crystal, space group, system, theory, remark, result
"amorphous multicomponent oxide with In, Ga and Zn cations in a mole ratio of 5:1:3", -, "In atom (bonded to 5 O; 3.78 Å from the defect) at interstitial H (charge -1; as H on metal; nearest metals In at 1.9 Å, In at 2.1 Å, Ga at 2.2 Å, Zn at 3.0 Å and Zn at 3.1 Å)", DFT-r2SCAN, "such values missed their lab check, which had only other elements; a learned potential made the glass; usually not the lowest form at this charge", QCC C_Q for In-115 230 MHz; quadrupolar asymmetry 0.55
B2 AuCd, Pm-3m, -, DFT-PBEsol, not checked against measurements; the lattice has imaginary phonons at 295 K in one or more functionals, "total Fermi surface area, summed over both spins 33.5 Å⁻²; v_F (Fermi-surface average) 15.3 ×10⁵ m/s; density of states at the Fermi level 0.249 states/(eV atom)"
the reaction Ru(CH3NC(CH2)NCH3)* → Ru* + CH3NC(CH2)NCH3* on Ru(10-11), -, -, r2SCAN+rVV10//rev-vdW-DF2, this method puts whole depositions too far uphill, ΔE_rxn (species adsorbed separately) -0.16 eV
"one Mo atom on free-standing monolayer 1T-HfS2 with two S vacancies, one in each face and as close as they can be", -, at the transition state for passing through, r2SCAN+rVV10, the spin state depends on the k-mesh, "Hirshfeld spin population of Mo, N↑ − N↓ 0.87 μB; total spin moment of the cell 0 μB"
H-covered Ge(001)-2×1, -, "neutral Si atom on Ge's site, 1.28 nm² cell", r2SCAN+rVV10, this method missed its lab check, "segregation energy to the first (top) atomic layer from the 9th (negative = energetically favored) -0.13 eV; segregation energy from the ninth to the second atomic layer, negative if favourable 0.00 eV; E(layer 3, between dimer rows) − E(layer 9) 0.03 eV; E_seg(9→3), site below a dimer row, negative = favourable -0.03 eV; segregation energy to the 4th atomic layer from the 9th, between the dimer rows (negative = energetically favored) 0.04 eV; ΔE_seg (L9 → L4, sub-dimer-row site), <0 favourable -0.04 eV"
Al(NMe2)3 adsorbed on bare TiN(100), -, "coverage 0.86 per nm², intact", r2SCAN+rVV10, -, adsorption-induced deformation energy of the surface 0.50 eV; deformation energy of the adsorbate 1.72 eV; ΔE_int of the deformed adsorbate and slab -5.40 eV; nonlocal vdW term of the adsorption energy -0.94 eV
β-Si3N4, P6_3/m, "complex of O incorporated on the N sublattice and antisite Si on the N sublattice (O_{N}–Si_{N}), in its lowest form at each charge", DFT-HSE06, not checked against measurements, "relaxation volume ΔV_rel of the 0 charge state 10.6 Å^3; slope of the defect formation energy versus biaxial strain in the (001) plane (tensile positive) for charge state 0 -216 meV/%; strain sensitivity of the defect formation energy under [100] uniaxial tensile stress, signed minimum over orientations (q = 0) -169 meV/%; strain derivative of the defect formation energy for uniaxial stress along [100] (tensile strain positive), charge state 0, maximum over defect orientations 103 meV/%"
amorphous HfO2 on amorphous Al2O3, -, O atom (bonded to 3 Hf at 2.05 to 2.19 Å; 5.0 Å from the defect's centre; 4.3 Å into the amorphous HfO2 from the interface) at an O vacancy (charge +2; 1.7 Å into the amorphous HfO2 from the interface) in a stack, HSE06 ΔSCF, atoms' shifts narrowly missed their lab check; one small model of the interface; includes a wider rearrangement of the stack, "ΔBE (O 1s, same atom, with defect minus without) 1.35 eV"
"amorphous multicomponent oxide with In, Ga and Zn cations in a mole ratio of 1:4:1", -, "O atom (neighbours Zn at 1.94 Å (which has 4 O), In at 2.04 Å (5 O), In at 2.11 Å (6 O); 2.64 Å from the defect) at interstitial H (charge -1; as H on metal; nearest metals Ga at 1.6 Å, Ga at 2.9 Å, Ga at 3.1 Å, In at 3.2 Å and In at 3.2 Å)", r2SCAN ΔSCF, "not checked against measurements; a learned potential made the glass; usually not the lowest form at this charge; includes a lasting rearrangement of the glass; without the cell's charged background, about 0.2 eV higher per unit of positive charge", O 1s BE shift vs. mean O BE of the defect-free film -0.79 eV
Al(hfac) adsorbed on Al-terminated θ-CuAl2(001), -, hfac: hexafluoroacetylacetonate, RPBE//rev-vdW-DF2, the same calculation in rev-vdW-DF2 missed its lab check, "formation energy referenced to solid Al and gas-phase H2O, CH4, HF and H2 10.14 eV"
"orthorhombic (oIII, Pca2_1) ZrO2 with 3.12% of its oxygen sites left vacant without charge compensation", -, "(111) film at -2% biaxial strain, Zr32O62 cell, single domain, axis 1 the long one and 3 along the polarization as counted from fluorite", DFT (LDA), not checked against measurements, stiffness matrix element C44 89 GPa; stiffness matrix element C55 105 GPa; stiffness matrix element C66 141 GPa
unimolecular decomposition of AsFCl2(g) to AsCl2(g) and F(g), -, -, ωB97M-V//ωB97X-D3(BJ), not checked against measurements, bond dissociation energy at 0 K 4.51 eV
isolated neutral I–Xe atom pair, -, "lowest electronic state found, head-on collision, by centre-of-mass energy", scalar-relativistic LDA, not checked against measurements, turning-point distance for a collision energy of 1 eV 2.548 Å; turning-point distance for a collision energy of 3 eV 2.326 Å; turning-point distance for a collision energy of 10 eV 2.014 Å; turning-point distance for a collision energy of 30 eV 1.691 Å; turning-point distance for a collision energy of 100 eV 1.335 Å; turning-point distance for a collision energy of 300 eV 1.032 Å
"La,Ga-codoped polar orthorhombic (Pca2_1) ZrO2 with La on 6.25% and Ga on 6.25% of the cation sites and compensating vacancies on 3.12% of the O sites", -, "stress-free, one quasi-random Zr28La2Ga2O62 cell, single domain, axis 1 the long one and 3 along the polarization as counted from fluorite", r2SCAN+rVV10, the polar phase is strongly distorted, "clamped-ion piezoelectric coefficient e33 0.44 C m⁻²; e33, ionic part -1.37 C m⁻²; frozen-ion elastic constant C33 420 GPa"
Mo at the Σ5 (310)[001] symmetric tilt grain boundary in fcc Rh, -, one solute atom per 0.91 nm², DFT-PBEsol, only its sign in r2SCAN was checked against measurements, "change in Griffith work of interfacial separation per solute atom (Rice-Wang, negative if embrittling), solute at the energetically preferred site on either fracture surface -0.12 eV"
NbOI2-type NbOBr2 monolayer, -, "at +4% strain along the halogen-bridged axis with the other axis held, relaxed from a polar start", PBEsol with spin-orbit coupling, not checked against measurements, valence band maximum relative to the vacuum above (at X) -5.544 eV; conduction band minimum at Y relative to the top vacuum level -4.874 eV
gaseous RuI(CO), -, name: carbonyliodoruthenium, B2GP-PLYP-D3(BJ)//ωB97X-D3(BJ), "not checked against measurements; a ground state's spin is unsure; probably a little low, as the bonds to iodine come out too short", EA_vert 2.57 eV
Ge, -, "substitutional Zn (Zn_{Ge}), charge -2, no free-carrier scattering, 1e20 defects/cm³", r2SCAN + T-matrix and Boltzmann transport, this method missed its lab check on dopants that give free carriers, "thermal conductivity (lattice part, 200 K) 68.1 W m-1 K-1; thermal conductivity (lattice part, 400 K) 35.7 W m-1 K-1; thermal conductivity (lattice part, 600 K) 24.1 W m-1 K-1"
CoSi2, Fm-3m, "free-standing 1.24 nm thick (100) film, 9 atomic layers, both faces Si-terminated, with 7.1 Cl atoms/nm² adsorbed in an ordered layer on the top face, 300 K, current along [011]", DFT-r2SCAN, not checked against measurements, ballistic electrical conductance per unit transverse length 12.7 G₀/nm; area-specific ballistic conductance G_bal/A 0.796 ×10¹⁵ S/m²; ballistic conductance per unit area relative to bulk 0.997; conductivity relative to bulk at the same constant relaxation time 0.807; ballistic conductance normalized to the clean-film value in the same crystallographic direction 0.956
"amorphous multicomponent oxide with In, Ga and Zn cations in a mole ratio of 1:3:2", -, "O atom (bonded to 1 In and 2 Ga at 1.83 to 2.35 Å), defect-free, quenched sample 4", DFT-r2SCAN, such values missed their lab check; a learned potential made the glass, ¹⁷O quadrupole coupling C_Q (eQV_zz/h) 5.16 MHz; quadrupolar asymmetry 0.74
Mo on the Ni site at the (110) twin boundary in MnP-type NiSi, -, one solute atom per 0.68 nm², DFT-r2SCAN, not checked against measurements, "ΔE_seg for the lowest-energy segregation site, bulk NiSi substitutional reference (negative = attractive) -0.42 eV"
bare a-InGaZnO4, -, "F atom (in ClF2; bonded to Cl, and to In of the surface) of reacted ClF3 (split into ClF2 (on In and O) and F (on Zn)), coverage 0.86 per nm²", r2SCAN+rVV10, "one small patch, and a learned potential made the glass; other products may be lower", d(F–Cl) 1.96 Å; distance from adsorbate F to the bonded surface In atom 2.16 Å; perpendicular height above the outermost heavy atom of the adsorbate-free substrate 0.5 Å
an isolated pair of neutral N and Re atoms, -, "lowest electronic state found, spin-unrestricted", scalar-relativistic r2SCAN, -, net number of unpaired spins at a separation of 1.1 Å 2; net number of unpaired spins at a separation of 1.2 Å 2
one nickel atom incorporated on the tungsten sublattice of tetragonal WSi2 at 1.2 Å below the silicon-terminated (112) face, -, -, r2SCAN+rVV10 on rescaled rev-vdW-DF2 geometries, the same calculation in rev-vdW-DF2 missed its lab check on pure metals, substitution energy relative to bulk W and ferromagnetic bulk Ni 0.91 eV; E_segr from a like site at 5.1 Å depth to this site (negative if exothermic) -0.67 eV
the gas-phase reaction Si(CH2tBu)(NMe2)3 → Si(NMe2)3 + CH2tBu, -, -, PBE0-D3(BJ), -, "reaction enthalpy for bond cleavage at 298 K 350.2 kJ mol⁻¹; ΔS(298 K, 1 bar) for the reaction 238 J/(mol K)"
HfO2 in the tetragonal P42/nmc phase with 3.12% cerium substitution on the cation sublattice, -, "stress-free, one quasi-random Hf31CeO64 cell", r2SCAN+rVV10, not checked against measurements, "Hill bulk modulus, B_H 207 GPa; shear modulus (Voigt–Reuss–Hill average) 73 GPa"
pristine (0001) facet of α-phase Al2O3, -, "surface O atom (bonded to 3 Al, and to Al of the adsorbate; 0.1 Å below the adsorbate-free surface's top heavy atom; one of 3 alike) beside intact adsorbed AlCl3, coverage 0.73 per nm²", r2SCAN+rVV10, -, distance from O to its nearest bonded Al neighbour 1.81 Å; length of the longest oxygen–aluminum bond 2.05 Å; O–Al bond length to the adsorbate 1.88 Å
non-crystalline In-Zn oxide of metal composition In:Zn = 5:1, -, "O atom (bonded to 2 In and 2 Zn at 1.98 to 2.17 Å), defect-free, quenched sample 1", LAK on r2SCAN geometries, such values missed their lab check; a learned potential made the glass, ¹⁷O quadrupole coupling C_Q (eQV_zz/h) -2.07 MHz
m-HfO2, -, "Ni incorporated on the Hf sublattice (Ni_{Hf}), charge +2, spin 1, about C1 symmetry, nucleus: O with 1 Ni at 2.01 Å and 3 Hf at 2.19 to 2.58 Å, 2.96 Å from the atom with the most spin", DD-PBE0 on HSE06 geometries, "a lower, rearranged state exists", isotropic part of the ¹⁷O hyperfine tensor -7.63 MHz; anisotropic part b of the ¹⁷O hyperfine interaction (A∥ = a_iso + 2b) -6.62 MHz; ¹⁷O quadrupolar coupling constant C_Q -5.45 MHz; atomic spin population (Voronoi partitioning) 0.088 electrons
the gas-phase dissociative electron attachment e⁻ + ZrCl2(OH) → ZrCl(OH) + Cl⁻, -, -, r2SCAN-D4//ωB97X-D3(BJ), not checked against measurements; a ground state's spin is unsure, thermochemical threshold at 0 K 1.80 eV
HBr on the bare tungsten (110) surface, -, "coverage 0.88 per nm², intact", RPBE, "at best metastable, as a reacted form is lower in r2SCAN+rVV10", shortest adsorbate–surface Br–W distance 2.90 Å
reaction of Si(OH)2F–OSiH3 (model compound for SiO2) with HF and the H3O⁺ ion that cleaves the Si–O linkage in water, -, "3 further explicit waters, etchant at 1 mol/L, its parts already together, associative path", ωB97M-V/SMD//B3LYP-D4, "this method missed its lab check; in ωB97M-V/SMD it lies below a neighboring minimum, so is no barrier from that side", Gibbs energy ΔG of transition state 2 (transfer of hydrogen) relative to the infinitely separated reactants at 25 °C 29.2 kJ mol⁻¹